Task: estimate the r²SCAN+rVV10 result for C2 I1 N1 O1 [P-1].
Answer: electron effective mass 2.10 m_e

Task: estimate the DFT (r2SCAN) result for Cs2 Rb1 S2 Se2 Ta1 [P2].
Answer: electron effective mass 0.99 m_e